Task: estimate the PBE0-D3(BJ)/SMD//B3LYP-D4 result for the aqueous-phase reaction of Si(OH)₃-OH with water that breaks the Si–O bond (associative pathway in pure water, 6 extra explicit H2O) (remark: this method missed its lab check).
Answer: activation free energy at 25 °C (largest rise from the reactants or any earlier minimum) 71.0 kJ mol⁻¹ and common logarithm of the transition-state theory (TST) rate per bond per second in pure water at 25 °C 0.4

Task: estimate the PBE0-D3(BJ)/SMD//B3LYP-D4 result for the aqueous cleavage of the Si-O bond of Si(OH)2F-OSiH3 (a cluster model of SiO2) by HF2⁻ (no further explicit waters, etchant at 1 mol/L, associative path) (remark: this method missed its lab check; with so few waters the barrier may be far off).
Answer: activation free energy at 25 °C (largest rise from the reactants or any earlier minimum) 41.0 kJ mol⁻¹ and base-10 logarithm of the per-bond Eyring rate in s⁻¹ at 25 °C and an etchant concentration of 1 mol L⁻¹ 5.6

Task: estimate the ωB97M-V/C-PCM//B3LYP-D4 result for aqueous H₃PO₄ attack breaking the Si-O bond of Si(CF₃)(OH)₂-OSiH₃ (cluster model of a low-k dielectric film or a silane monolayer) (explicit solvation by 3 further H2O, 1 mol dm⁻³ etchant, by an associative mechanism) (remark: this method missed its lab check).
Answer: activation free energy at 25 °C (largest rise from the reactants or any earlier minimum) 48.9 kJ mol⁻¹ and base-10 logarithm of the per-bond Eyring rate in s⁻¹ at 25 °C and an etchant concentration of 1 mol L⁻¹ 4.2

Task: estimate the ωB97M-V/C-PCM//B3LYP-D4 result for the wet-etch step in which H₃PO₄ in water breaks the Ge-O bond of Ge(OH)₃-OSiH₃ (cluster model of the oxide formed on SiGe) (no additional explicit H2O molecules, 1 mol/L etchant, associative route) (remark: this method missed its lab check).
Answer: activation free energy at 25 °C (largest rise from the reactants or any earlier minimum) 36.7 kJ mol⁻¹ and base-10 logarithm of the per-bond Eyring rate in s⁻¹ at 25 °C and an etchant concentration of 1 mol L⁻¹ 6.4

Task: estimate the ωB97M-V/SMD//B3LYP-D4 result for the aqueous oxidation of the Si-Si bond of SiF3-SiF3 (a cluster model of silicon) by HO2⁻ (3 further explicit waters, etchant at 1 mol/L, multistep oxidation) (remark: this method missed its lab check).
Answer: activation free energy at 25 °C (largest rise from the reactants or any earlier minimum) 32.4 kJ mol⁻¹ and base-10 logarithm of the per-bond Eyring rate in s⁻¹ at 25 °C and an etchant concentration of 1 mol L⁻¹ 7.1

Q: What does LC-ωPBE-D3(BJ)/SMD//B3LYP-D4 give for N(CH₃)₄⁺-assisted Ge–Si cleavage by aqueous OH⁻ in the GeH(SiH₃)₂-SiH₃ model of SiGe (explicit solvation by 3 extra waters, 1 molar etchant in preassociated form, associative channel, distinct from the lowest channel identified) (remark: this method missed its lab check; the vibrations don't confirm a saddle; ωB97M-V's barriers for Ge and SiGe are far above those from measured etch rates)?
A: The activation free energy at 25 °C (largest rise from the reactants or any earlier minimum) is 127.9 kJ mol⁻¹.

Task: estimate the r²SCAN-D4/SMD//B3LYP-D4 result for the aqueous cleavage of the Si-N bond of Si(NHSiH3)2(NH2)-NH2 (a cluster model of silicon nitride) by water (helped by NH3) (3 further explicit waters, etchant at 1 mol/L, associative path) (remark: this method missed its lab check; ωB97M-V's Si-N barriers are far below those from measured etch rates).
Answer: activation free energy at 25 °C (largest rise from the reactants or any earlier minimum) 54.4 kJ mol⁻¹ and base-10 logarithm of the per-bond Eyring rate in s⁻¹ at 25 °C and an etchant concentration of 1 mol L⁻¹ 3.3

Q: What does ωB97M-V/SMD//B3LYP-D4 give for the aqueous cleavage of the Si-Si bond of Si(OH)3-SiH(SiH3)2 (a cluster model of silicon) by water (3 further explicit waters, in pure water, associative path) (remark: this method missed its lab check)?
A: The activation free energy at 25 °C (largest rise from the reactants or any earlier minimum) is 85.6 kJ mol⁻¹ and the common logarithm of the transition-state theory (TST) rate per bond per second in pure water at 25 °C is -2.2.

Task: estimate the ωB97M-V/SMD//B3LYP-D4 result for aqueous H₂PO₄⁻ scission of the Si-O bond of Si(OH)₂-O within the cyclic cluster Si(OH)₂O(SiH₂O)₄, a SiO₂ model (1 M etchant, 3 more waters treated explicitly, associative channel, distinct from the lowest-lying path found) (remark: this method missed its lab check).
Answer: activation free energy at 25 °C (largest rise from the reactants or any earlier minimum) 66.5 kJ mol⁻¹

Q: What does LC-ωPBE-D3(BJ)/SMD//B3LYP-D4 give for the aqueous cleavage of the Si-O bond of Si(OH)-O at a corner of the cube Si8O12, whose other corners bear H (a cluster model of SiO2) by water (helped by H3PO4) (3 extra explicit H2O, [etchant] = 1 M, second alternative to the lowest path found, associative) (remark: this method missed its lab check)?
A: The activation free energy at 25 °C (largest rise from the reactants or any earlier minimum) is 100.0 kJ mol⁻¹.

Q: What does PBE0-D3(BJ)/SMD//B3LYP-D4 give for aqueous-phase scission of the aluminum–nitrogen bond in AlF₂(H₂O)-NHAl(OH)₂(H₂O) (a molecular model for AlN) by HF (microsolvated by 3 extra waters, 1 mol/L etchant, metal binds the entering ligand first) (remark: this method missed its lab check; the metal has fewer neighbors than in many solids, so may react far more easily than its film; the metal may hold too few waters; ωB97M-V's barriers on metals are below measured ones; forms with a further bridge, which can be much lower, were left out)?
A: The activation free energy at 25 °C (largest rise from the reactants or any earlier minimum) is 39.2 kJ mol⁻¹ and the base-10 logarithm of the per-bond Eyring rate in s⁻¹ at 25 °C and an etchant concentration of 1 mol L⁻¹ is 5.9.

Q: What does ωB97M-V/C-PCM//B3LYP-D4 give for aqueous Si–Si bond cleavage in SiH₂F-SiH₃ (a cluster model of silicon) by H2O with the assistance of H₃PO₄ (explicit solvation by 3 further H2O, 1 mol dm⁻³ etchant, by an associative mechanism) (remark: this method missed its lab check; the vibrations don't confirm a saddle)?
A: The activation free energy at 25 °C (largest rise from the reactants or any earlier minimum) is 111.9 kJ mol⁻¹ and the base-10 logarithm of the per-bond Eyring rate in s⁻¹ at 25 °C and an etchant concentration of 1 mol L⁻¹ is -6.8.

Q: What does ωB97M-V/SMD//B3LYP-D4 give for the aqueous cleavage of the Si-O bond of Si(OH)3-OH by HF2⁻ (6 further explicit waters, etchant at 1 mol/L, an alternative to the lowest path found, associative path) (remark: this method missed its lab check)?
A: The activation free energy at 25 °C (largest rise from the reactants or any earlier minimum) is 61.4 kJ mol⁻¹.

Q: What does r²SCAN-D4/SMD//B3LYP-D4 give for the aqueous-phase Si–O bond-breaking reaction between H₃PO₄ and Si(OH)₃-OH (explicit solvation by 4 further H2O, 1 mol dm⁻³ etchant, by an associative mechanism) (remark: this method missed its lab check)?
A: The activation free energy at 25 °C (largest rise from the reactants or any earlier minimum) is 58.5 kJ mol⁻¹ and the base-10 logarithm of the per-bond Eyring rate in s⁻¹ at 25 °C and an etchant concentration of 1 mol L⁻¹ is 2.6.

Task: estimate the r²SCAN-D4/SMD//B3LYP-D4 result for the aqueous cleavage of the Ge-O bond of GeH(SiH3)2-OH (a cluster model of SiGe) by H2O2 (keeping its O-O bond) (3 further explicit waters, etchant at 1 mol/L, an alternative to the lowest path found, associative path) (remark: this method missed its lab check).
Answer: activation free energy at 25 °C (largest rise from the reactants or any earlier minimum) 75.9 kJ mol⁻¹

Q: What does PBE0-D3(BJ)/SMD//B3LYP-D4 give for the aqueous cleavage of the Si-Si bond of SiF3-SiH2PH2 (a cluster model of phosphorus-doped silicon) by water (associative pathway in pure water, 3 extra explicit H2O) (remark: this method missed its lab check)?
A: The activation free energy at 25 °C (largest rise from the reactants or any earlier minimum) is 86.8 kJ mol⁻¹ and the common logarithm of the transition-state theory (TST) rate per bond per second in pure water at 25 °C is -2.4.

Task: estimate the r²SCAN-D4/SMD//B3LYP-D4 result for the aqueous cleavage of the Si-O bond of Si(CH3)(OH)2-OSiH3 (a cluster model of a low-k organosilicate) by H3PO4 (2 further explicit waters, etchant at 1 mol/L, an alternative to the lowest path found, associative path) (remark: this method missed its lab check).
Answer: activation free energy at 25 °C (largest rise from the reactants or any earlier minimum) 73.4 kJ mol⁻¹

Q: What does PBE0-D3(BJ)/SMD//B3LYP-D4 give for the aqueous cleavage of the Si-O bond of Si(OH)2-O in the ring Si(OH)2O(SiH2O)2 (a cluster model of strained SiO2) by H2F3⁻ (3 further explicit waters, etchant at 1 mol/L, associative path) (remark: this method missed its lab check)?
A: The activation free energy at 25 °C (largest rise from the reactants or any earlier minimum) is 53.1 kJ mol⁻¹ and the base-10 logarithm of the per-bond Eyring rate in s⁻¹ at 25 °C and an etchant concentration of 1 mol L⁻¹ is 3.5.

Task: estimate the PBE0-D3(BJ)/SMD//B3LYP-D4 result for acid hydrolysis of the In–O bond in the In₂O₃ cluster model InCl₂(H₂O)-OIn(OH)₂(H₂O) by aqueous H₃O⁺ (hydrolytic pathway, 1 M etchant, 3 added explicit waters) (remark: this method missed its lab check; the metal has fewer neighbors than in many solids, so may react far more easily than its film; the metal may hold too few waters; ωB97M-V's barriers on metals are below measured ones; forms with a further bridge, which can be much lower, were left out).
Answer: activation free energy at 25 °C (largest rise from the reactants or any earlier minimum) 31.4 kJ mol⁻¹ and base-10 logarithm of the per-bond Eyring rate in s⁻¹ at 25 °C and an etchant concentration of 1 mol L⁻¹ 7.3

Task: estimate the ωB97M-V/C-PCM//B3LYP-D4 result for Si–N bond cleavage by aqueous H₂PO₄⁻ in the silicon nitride cluster model SiH(OH)₂-NHSiH₃ (explicit solvation by 3 further H2O, 1 mol dm⁻³ etchant, by an associative mechanism) (remark: this method missed its lab check; ωB97M-V's Si-N barriers are far below those from measured etch rates).
Answer: activation free energy at 25 °C (largest rise from the reactants or any earlier minimum) 59.7 kJ mol⁻¹ and base-10 logarithm of the per-bond Eyring rate in s⁻¹ at 25 °C and an etchant concentration of 1 mol L⁻¹ 2.3

Q: What does r²SCAN-D4/SMD//B3LYP-D4 give for the aqueous acid etch step on an oxidized Ge nitride surface (cluster GeF₃-NHGe(OH)₃, Ge-N bond hydrolyzed with H₃O⁺) (explicit solvation by 3 further H2O, 1 mol dm⁻³ etchant, by an associative mechanism) (remark: this method missed its lab check; probably too high, as the hydronium must stay beside the bond)?
A: The activation free energy at 25 °C (largest rise from the reactants or any earlier minimum, on or off the pathway) is 56.7 kJ mol⁻¹ and the base-10 logarithm of the per-bond Eyring rate in s⁻¹ at 25 °C and an etchant concentration of 1 mol L⁻¹ is 2.9.

Task: estimate the PBE0-D3(BJ)/SMD//B3LYP-D4 result for the aqueous cleavage of the Ge-Si bond of Ge(OH)2-Si on an edge of a ten-atom cage cut from silicon and capped with H, as on a (100) face, with Si elsewhere (a cluster model of SiGe) by OH⁻ (explicit solvation by 3 further H2O, 1 mol dm⁻³ etchant, by an associative mechanism) (remark: this method missed its lab check; ωB97M-V's barriers for Ge and SiGe are far above those from measured etch rates).
Answer: activation free energy at 25 °C (largest rise from the reactants or any earlier minimum) 69.7 kJ mol⁻¹ and base-10 logarithm of the per-bond Eyring rate in s⁻¹ at 25 °C and an etchant concentration of 1 mol L⁻¹ 0.6

Q: What does PBE0-D3(BJ)/SMD//B3LYP-D4 give for the aqueous oxidation of the Si-Si bond of SiH(OSiH3)(SiH3)-SiH3 (a cluster model of silicon's native oxide) by H2O2 with F⁻ (1 mol dm⁻³ preassociated etchant, 3 further water molecules treated explicitly, oxidation in more than one elementary step) (remark: this method missed its lab check)?
A: The activation free energy at 25 °C (largest rise from the reactants or any earlier minimum) is 70.5 kJ mol⁻¹ and the log10 of the Eyring rate constant per bond (s⁻¹) at 25 °C and 1 M preassociated etchant is 0.4.

Task: estimate the PBE0-D3(BJ)/SMD//B3LYP-D4 result for Si-O bond breaking by HF₂⁻(aq) in SiO₂ modeled as a Si(OSiH₃)(OH)₂-OSiH₃ cluster (associative path, 1 extra explicit water, 1 M etchant) (remark: this method missed its lab check; with so few waters the barrier may be far off).
Answer: activation free energy at 25 °C (largest rise from the reactants or any earlier minimum) 47.8 kJ mol⁻¹ and base-10 logarithm of the per-bond Eyring rate in s⁻¹ at 25 °C and an etchant concentration of 1 mol L⁻¹ 4.4